Calculated properties

r2SCAN predicts that Nb substituting for Ag at the (111) coherent twin boundary in silver (Ag) (Fm$\bar{3}$m) has a magnetic moment of Nb at the site nearest the fault plane of 1.59 μB and a magnetic moment of Nb far from the fault of 1.45 μB.
r2SCAN on r2SCAN+rVV10 geometries gives one Ne atom in Si$_{3}$N$_{4}$ (amorphous) (remark: not checked against measurements; a learned potential made the glass) an insertion energy at the most favorable site (from the gas phase, negative when bound, median across 5 cells) of 0.28 eV.
HSE06 predicts that O vacancy decorated with 2 H atoms near the amorphous Al$_{2}$O$_{3}$/amorphous In$_{3}$GaZn$_{2}$O$_{8}$ interface (0.4 Å into the amorphous In3GaZn2O8 from interface 1) (remark: one site in one model; a lower structure may be missing; the passivant doesn't stay bonded at the defect; not checked against measurements) has an E$_{reaction}$ (passivation, H$_{2}$ reservoir) at E$_{F}$ = E$_{midgap}$ of amorphous In$_{3}$GaZn$_{2}$O$_{8}$, negative for exothermic of -3.12 eV.
rev-vdW-DF2 gives adsorbed B2 on Mo(110) (remark: this method missed its lab check) a formation energy ΔE$_{f}$ with respect to gaseous BH$_{3}$ and H$_{2}$ of -2.24 eV.
r2SCAN ΔSCF on r2SCAN+rVV10 geometries gives a surface Hf atom (bonded to 6 O, and to S of the adsorbate; 1.1 Å below the adsorbate-free surface's top heavy atom) beside intact adsorbed H2S on clean monoclinic HfO$_{2}$($\bar{1}$11) slab (coverage 0.76 per nm²) (remark: its lab check passed, but had no case like this; its calibration, in a metal, may not carry over; at best metastable, as a reacted form is lower; less sure for a transition metal in a compound) an E$_{B}$(Hf 4f7/2) (adsorbate-free surface E$_{vac}$ = 0, calibrated to one experimental line) of 21.79 eV.
HSE06 on r2SCAN geometries gives a Zn atom (bonded to 4 O; to 3 O without the defect; 3.01 Å from the defect) at interstitial H (charge +1; as a hydroxyl; nearest metals In at 2.6 Å, In at 2.7 Å, Zn at 3.0 Å, Zn at 3.6 Å and Zn at 3.8 Å) in InGaZnO$_{4}$ in a low-density amorphous state at 4.75 g/cm³ (remark: such values missed their lab check; a learned potential made the glass) an electric quadrupole interaction constant C_Q(⁶⁷Zn) of -48.4 MHz.
transition-state theory on r2SCAN+rVV10 gives methoxo(methyl)bis(methylcyclopentadienyl)hafnium adsorbed on a full inhibitor layer of acetic acid (bound by AcOH → C2H3O2* + ½ H2; 6.7 per nm²) on clean (111) surface of copper (1.48 nm² cell, gas at 10 Pa) (remark: not checked against measurements; with estimated vibrations) a base-10 logarithm of the equilibrium fractional coverage of the intact adsorbate at 250 °C, without reactions of -10.0.
PBE0-D3(BJ) gives the gas-phase reaction Mg(OiPr)2 → Mg(OH)(OiPr) + propene an imaginary frequency of the transition state (absolute value) of 1220 cm^-1, a d(C-H) of the breaking bond in the transition state of 1.636 Å, a d(O-C) of the breaking bond in the transition state of 1.576 Å and a forming O-H bond length in the transition state of 1.101 Å.